First-principles data

NbP4 in #15
functional: DFT-PBEsol
lowest Γ-point phonon frequency excluding acoustic modes (imaginary reported as negative): 125.0 cm⁻¹
total EPC strength λ: 0.336
electron mean free path at 300 K: 8.032 nm

Al2N4ScY in #12, biaxially strained by +4.5% in the (001) plane, cell otherwise fixed
functional: DFT-r2SCAN
computed Eg (direct): 2.056 eV

η-AuSn4 in Ccce, +3% uniaxial strain along [100], other dimensions held
functional: DFT-PBEsol
lowest Γ-point phonon frequency excluding acoustic modes (imaginary reported as negative): 28.80 cm⁻¹

AuPS2 in #6, (100)-plane biaxial strain: -1%
functional: r2SCAN+D4
ΔE vs. the undeformed cell: 1.780 meV atom⁻¹
mean in-plane stress (negative in compression): -1.304 GPa

Pd3PtSi4Zn2 in #5
functional: DFT-PBEsol
computed E_gap: 0.00 eV

Nb4B2SnS in P-6m2
functional: DFT-HSE06
second-order elastic constant C33: 303.7 GPa
second-order elastic constant C44: 145.0 GPa
Poisson's ratio (Voigt–Reuss–Hill average): 0.247
longitudinal sound velocity vl (polycrystalline): 6.607 km s⁻¹
speed of sound (shear waves, polycrystal): 3.831 km s⁻¹
θD from elastic constants: 512.5 K

MnSe4Zn3 in #111
functional: N12
remark: doubtful
hole effective mass mh* harmonically averaged over directions: 0.526 m0

AgBr4Cu2Li in #23, constrained to the KLiCu2Br4 lattice
functional: DFT-HSE06
remark: without LO-TO splitting
highest Γ-point phonon frequency: 262 cm⁻¹

AuZn2Zr in #216
functional: DFT-PBEsol
remark: without LO-TO splitting
highest Γ-point phonon frequency: 190 cm⁻¹

CdZn2In2O6 in R3m
functional: DFT-HSE06
computed E_gap: 2.07 eV

Cu2F6Sr in #162, constrained to the SrNi2F6 lattice
functional: PBEsol+DMFT
long-time d-shell moment in the paramagnet (maximum over sites): 0.960 μB
largest instantaneous d-shell magnetic moment: 0.981 μB

Nb2O5 in C2/m, +1.6% uniaxial strain along [100]
functional: DFT-r2SCAN
lowest Γ-point phonon frequency excluding acoustic modes (imaginary reported as negative): 86.00 cm⁻¹
average ε∞: 3.942
directionally averaged long-wavelength refractive index: 1.986
measured: unstrained Nb2O5 (B, C2/c): refractive index 2.64 (at 632.8 nm)

Mo3Ta2Ti in #123
functional: EAM (force field)
lowest Γ-point phonon frequency excluding acoustic modes (imaginary reported as negative): 83.52 cm⁻¹

ordered PbCdS1.5Se0.5 in #166
functional: LAK
remark: doubtful: it includes the strain energy of another functional's geometry
formation energy: -0.73 eV per atom

Pt2V in #139
functional: DFT-HSE06
computed E_gap: 0.00 eV

AgCa2Sn in #123
functional: PET-OMAD-S (machine-learned potential)
lowest Γ-point phonon frequency excluding acoustic modes (imaginary reported as negative): 73.69 cm⁻¹